Crystal	Space group	System	Functional	Remark	ΔE_f [eV]
NaSrTa2O6	Cmmm, #65	neutral missing O atom (VO) (site 2 of 3), relative to the pure elements, supercell of 30 atoms	SevenNet-l3i5 (machine-learned potential)	-	6.04
beryllium oxide	P6_3/m, #176	neutral interstitial O (O_i), 36-atom supercell, Be-rich conditions	PET-OMat-S (machine-learned potential)	-	7.69
Sc2ZrGa9	P4/mmm	neutral C interstitial, 48-atom cell, from the pure elements	r2SCAN meta-GGA	-	1.90
LaIrSbO	P4/nmm	neutral Sb-on-Ir antisite, 32-atom cell, from the pure elements	HSE06 hybrid DFT	doubtful: it includes the strain energy of another functional's geometry	2.28
Ti5Au2Al	I4/mmm, #139	neutral antisite Al on the Ti sublattice (AlTi) (next to 2 Al, 4 Au and 6 Ti), relative to the pure elements, supercell of 32 atoms	MACE-MPA-0 (machine-learned potential)	-	-0.06
ordered Hf0.25Zr0.75O2	C222, #21	neutral missing Zr atom (VZr) (site 1 of 2), relative to the pure elements, supercell of 36 atoms	r²SCAN+D3(BJ)	doubtful: it includes the strain energy of another functional's geometry	18.73
VRuCoSi3	R3m	neutral Co vacancy, 24-atom cell, from the pure elements	HSE06 hybrid DFT	doubtful: it includes the strain energy of another functional's geometry	2.46
InGa2Al4N7	R3m, #160	neutral missing N atom (VN) (site 4 of 7), relative to the pure elements, supercell of 42 atoms	DFT (PBEsol)	-	4.49
ZrRuPdGa	I-4m2, #119	neutral antisite Ru on the Pd sublattice (RuPd), relative to the pure elements, supercell of 32 atoms	SCAN+rVV10	doubtful: it includes the strain energy of another functional's geometry	0.31
MgCd2Se3	Cm, #8	neutral missing Se atom (VSe) (site 6 of 6), relative to the pure elements, supercell of 24 atoms	r2SCAN meta-GGA	-	3.23
CaPt3P	I4mm, #107	neutral interstitial P (P_i), relative to the pure elements, supercell of 25 atoms	r²SCAN+SOC	doubtful: it includes the strain energy of another functional's geometry	2.07
TaWMo14	P4/mmm, #123	neutral missing Mo atom (VMo) (site 1 of 5), relative to the pure elements, supercell of 32 atoms	PET-MAD-S 1.6 (machine-learned potential)	-	3.14
Cd5B3O9F	Cm, #8	neutral missing O atom (VO) (site 1 of 5), relative to the pure elements, supercell of 36 atoms	HSE06 hybrid DFT	doubtful: it includes the strain energy of another functional's geometry	4.59
InGa2As3	P1, #1	neutral interstitial Ga (Ga_i), relative to the pure elements, supercell of 36 atoms	vdW-DF3-opt2	doubtful: it includes the strain energy of another functional's geometry	2.18
Ca3Mg2Ag	C2/m, #12	neutral antisite Ag on the Mg sublattice (AgMg) (next to 4 Ag, 8 Ca and 2 Mg), relative to the pure elements, supercell of 36 atoms	DFT-LDA	doubtful: it includes the strain energy of another functional's geometry	-0.25
Pd2Ni3GeSi3	Amm2, #38	neutral missing Ni atom (VNi) (site 2 of 2), relative to the pure elements, supercell of 36 atoms	DFT (PBEsol)	-	1.32
Rb2PdF2Cl2	Pmm2, #25	neutral missing F atom (VF), relative to the pure elements, supercell of 28 atoms	DFT-LDA	doubtful: it includes the strain energy of another functional's geometry	4.41
ordered In2.5Ga0.5S4	I-4, #82	neutral H at an interstitial site (H_i), relative to the pure elements, supercell of 28 atoms	r2SCAN meta-GGA	-	0.45
ordered In0.375Ga0.625N	Cm, #8	neutral missing Ga atom (VGa) (site 3 of 3), relative to the pure elements, supercell of 32 atoms	DFT (PBEsol)	-	7.46
Hf2Zr4TiN7	Cm, #8	neutral missing N atom (VN) (site 6 of 7), relative to the pure elements, supercell of 42 atoms	BEEF-vdW	doubtful: it includes the strain energy of another functional's geometry	3.19
RuFe2Al3	P4/mmm	neutral Fe-on-Ru antisite, 24-atom cell, from the pure elements	TPSS	doubtful: it includes the strain energy of another functional's geometry	0.87
La2Rh3GaSi4	P-4m2, #115	neutral missing Si atom (VSi) (site 1 of 3), relative to the pure elements, supercell of 30 atoms	MACE-MPA-0 (machine-learned potential)	-	2.02
Ba2SrPd4Sn3	P-4m2	neutral Pd vacancy (site 3 of 3), 30-atom cell, from the pure elements	DFT (PBEsol)	-	0.98
ScZrSi	P4/nmm, #129	neutral antisite Zr on the Sc sublattice (ZrSc), relative to the pure elements, supercell of 24 atoms	DFT (PBEsol)	-	-0.01